Ca2Al2Hf2O9 (Pbcn), Nb on Hf's site
functional: HSE06
(0/+) defect level above the top of the valence band: 4.09 eV
(0/+) defect level below the bottom of the conduction band: 2.76 eV
(-/0) defect level above the top of the valence band: 5.15 eV
(-/0) defect level below the bottom of the conduction band: 1.70 eV
(2-/-) defect level above the top of the valence band: 6.08 eV
(2-/-) defect level below the bottom of the conduction band: 0.76 eV